crystal  method  work per unit area to separate the interface into two free surfaces [J/m^2]  minimum atom–atom distance between film and substrate [Å]  interface dipole (ID) [eV]
orthorhombic CsCuO(010)/rhombohedral CuInO₂(011̄2), fit 2  r²SCAN+rVV10  0.937  2.20  -3.62
monoclinic BiVO₄(110)/tetragonal MnF₂(100)  r²SCAN+rVV10  0.683  2.03  -1.01